Computed values

| formula | symmetry | system | method | remark | result |
|---|---|---|---|---|---|
| CW2 | #162 | Mg diffusion by exchange with a vacancy, W-site substitutional–vacancy pair, vacancy also on the W site | optB86b-vdW on r²SCAN geometries | the same calculation in r2SCAN missed its lab check | Q at fixed vacancy concentration 3.03 eV |
| α-quartz SiO2(0001) with 9.7 geminal silanols per nm² after substituting F for 6.3 OH per nm² | - | one impact of a neutral 50 eV Ar atom, incident along the normal, aimed at a point 0.1 Å from the highest Si atom, on a line that passes 1.10 Å from F 0.1 Å above the top and 1.50 Å from O 0.4 Å below the top, slab at 0 K | r²SCAN molecular dynamics | one trajectory, not a mean | kinetic energy of the retained atoms at the end of the 312 fs run 10.55 eV; change in potential energy ΔU at the end of the trajectory, t = 312 fs 19.97 eV; energy lost to the surrounding solid (modeled as damping) by the end of the simulation at 312 fs 18.84 eV |
| 5-layer stack of BN in Ab Bc Cb Ba Ab stacking | - | stacking order: bottom → top, anions: uppercase | rev-vdW-DF2 | not checked against measurements; this method probably binds layers somewhat too strongly | interlayer binding energy per van der Waals gap 21.22 meV/Å² |
| bixbyite In2O3 | #206 | Os_In center, charge +1, spin 1, on the In site with 6 O at a mean 2.18 Å, about Ci symmetry, nucleus: In with 6 O at 2.12 to 2.22 Å, 3.83 Å from the atom with the most spin, mean of 4 alike | HSE06 | rough, as it's sensitive to the k-mesh; the isotropic part lacks core polarization | A(¹¹⁵In) principal value (smallest in magnitude) 6.05 MHz; principal ¹¹⁵In hyperfine coupling constant of intermediate magnitude 6.24 MHz; ¹¹⁵In HFC tensor principal value of greatest magnitude 7.74 MHz |
| monoclinic HfO2 | - | (Mg_Hf + Ti_Hf) complex, spin magnetic moments of 0 and 1 μB in charge states 0 and -1, respectively, metastable in charge state -1 | DD-r²SCAN + one-dimensional multiphonon theory with HSE06 coupling | one charge is never the lowest (negative U); from an extrapolated curve; such values missed their lab check badly, and real capture can be far faster | σn(T = 300 K) for direct multiphonon capture of an electron at a defect of charge 0 4.9e-19 cm² |
| the reaction WCl3* → WCl2* + Cl* on W(110) | - | - | rev-vdW-DF2 | the saddle is mainly another motion than the bond's breaking | W-Cl bond length in the transition state (breaking bond) 2.46 Å |
| fluorinated α-Al2O3(1-102) (8.2 terminal + 8.2 bridging F nm⁻²) | - | recoil ejection of AlF3 from the surface, 9.952 eV recoil along the outward surface normal applied to AlF3 as a unit, bridging ligands included, 3 Al-O and 4 F-Al surface bonds, Al 1.57 Å beneath the topmost atom, 1.22 nm² supercell, T = 0 K, single MD trajectory | r²SCAN molecular dynamics | may be off, as the trajectory didn't conserve energy well | magnetic moment summed over the atomic spheres of the AlF3 at 12.6 fs 0.00 μB; magnetic moment summed over the atomic spheres of the AlF3 at 24.73 fs 0.00 μB; magnetic moment summed over the atomic spheres of the AlF3 at 42.53 fs 0.00 μB; magnetic moment summed over the atomic spheres of the AlF3 at 62.77 fs 0.00 μB; magnetic moment summed over the atomic spheres of the AlF3 at 89.35 fs 0.00 μB; magnetic moment summed over the atomic spheres of the AlF3 at 121.43 fs 0.00 μB |
| self-trapped holes (a peroxide at charge +2) in amorphous In-Ga-Zn oxide (In:Ga:Zn = 2:1:2) | - | localized within a few Å of a VBM O site, initially bonded to Zn (1.91 Å), Zn (1.95 Å), In (2.04 Å) and Zn (2.22 Å) | HSE06 | a learned potential made the glass; not checked against measurements, and a related check on crystals missed; a single hole may be bound too weakly; one site in one model | effective correlation energy U -0.65 eV |